DFT results

compound, case, functional, remark, stiffened longitudinal acoustic velocity along c [km s⁻¹]
"wz-GaN:Ca,Si with 8.33% Ca and 8.33% Si as percentages of all cation sites", "(0001) film, 0% biaxial strain, one Ga40Ca4Si4N48 SQS", r²SCAN+rVV10, not checked against measurements, 7.91
wurtzite ZnO:Ga with 12.5% cation-site substitution and 6.25% of cation sites vacant for charge compensation, "zero external stress, random alloy modelled by one Zn39Ga6O48 SQS", hybrid DFT (HSE06), not checked against measurements, 6.02
wurtzite Zn0.67Mg0.33O:Na (8.33% of cation sites) with compensating O vacancies (4.17% of O sites), "zero external stress, random alloy modelled by one Zn28Mg16Na4O46 SQS", DFT (r2SCAN), not checked against measurements, 6.42
wurtzite ZnS with 50% Mg on the cation sublattice, "zero external stress, random alloy modelled by one Zn24Mg24S48 SQS", r²SCAN+rVV10, not checked against measurements, 6.25